At the r²SCAN+rVV10 level, K2CeYSe4 (space group P2/m) shows an elastic stiffness C44 of 26.2 GPa, an elastic stiffness C55 of 25.9 GPa, an elastic stiffness C66 of 29.2 GPa, an elastic stiffness C15 of -9.5 GPa, an elastic stiffness C25 of 9.7 GPa and an elastic stiffness C35 of -0.1 GPa.
According to r²SCAN+rVV10, C3H9Cl2PPt (space group P2_1/c) has a cohesive energy Ec including the spin-orbit interaction of 3.86 eV atom⁻¹.
At the r²SCAN shifted to the HSE06 gap level, Zr2Ni2InBi (space group I-42d) shows a no(589 nm) of 4.55 and a c-axis refractive index at 589 nm of 4.57.
At the DFT (r2SCAN) level, Ba3In2Sn4 (space group C2/m) shows an average atomic basin volume of barium from Bader analysis of 30.4 Å3, an average atomic basin volume of indium from Bader analysis of 29.4 Å3 and an average atomic basin volume of tin from Bader analysis of 40.3 Å3.
At the r²SCAN+rVV10 level, CaSn2P2 (space group R-3m) shows a 5s orbital population per Sn atom (occupied states) of 1.6, an EF-referenced center of mass of the occupied Sn 5s partial DOS of -7.49 eV, a 5p orbital population per Sn atom (occupied states) of 2.2, a 3p orbital population per P atom (occupied states) of 4.1 and an EF-referenced center of mass of the occupied P 3p partial DOS of -3.84 eV.
At the DFT (r2SCAN) level, Ca2Ag2Au3 (space group C2/m) shows an absorptive part of the interband relative permittivity at 3 eV of 4.1 and an absorptive part of the interband relative permittivity at 5 eV of 4.8.
According to DFT (r2SCAN), Ti12In3Sb (space group Pmmm) has an average atomic basin volume of titanium from Bader analysis of 14.8 Å3, an average atomic basin volume of indium from Bader analysis of 27.3 Å3 and an average atomic basin volume of antimony from Bader analysis of 29.2 Å3.
At the DFT (r2SCAN) level, Sc2HfP (space group Cmcm) shows a mean Bader effective charge QB of Sc of 1.28 e, a mean Bader effective charge QB of Hf of -0.39 e and a mean Bader effective charge QB of P of -2.18 e.
According to DFT (r2SCAN), Sc2SbSe (space group Pnma) has a reflectance (λ = 450 nm) of 36 %, a reflectance (λ = 550 nm) of 36 %, a reflectance (λ = 633 nm) of 32 % and a reflectance (λ = 650 nm) of 32 %.
At the DFT (r2SCAN) level, TaCu4Au5 (space group P4/mmm) shows an incompressibility of 166 GPa.
At the DFT (r2SCAN) level, ZrTiSnO6 (space group P42nm) shows a 5p orbital population per Sn atom (occupied states) of 0.8, an occupied Sn 5p band centre relative to the VBM of -4.28 eV, a 2p orbital population per O atom (occupied states) of 5.0 and an occupied O 2p band centre relative to the VBM of -2.50 eV.
At the DFT (r2SCAN) level, Y4Co4In (space group C2/m) shows a V/N of 20 A^3/atom.
According to DFT (r2SCAN), MgNi2Si (space group Pnma) has an intraband plasma frequency of 3.58 eV, a Fermi velocity vF (rms) of 4.24 ×10⁵ m/s, a product of electrical resistivity ρ and carrier mean free path λ of 17.1 ×10⁻¹⁶ Ω m², an ωp,min of 2.82 eV, a largest intraband plasma frequency of 4.05 eV and a ρ0λ along the best axis of 13.8 ×10⁻¹⁶ Ω m².
At the DFT (r2SCAN) level, Co5Al (space group P-62m) shows a V/N of 11 A^3/atom.
According to DFT (r2SCAN), Ta5W (space group C2/m) has an unscreened free-electron (Drude) plasma energy of 7.13 eV, a minimum principal-axis bare plasma energy ħω_p,min of 5.94 eV, a ħω of the lowest plasmon of 23.16 eV, a localized surface plasmon resonance quality factor −ε1/ε2 at 633 nm of 0.09, a solar absorptance αs (opaque) of 35 % and a visible light transmission (VLT) through a 10 nm film of 33 %.
According to hybrid DFT (HSE06), Ag6RuF12 (space group R-3) has a calculated bandgap of 0.2 eV.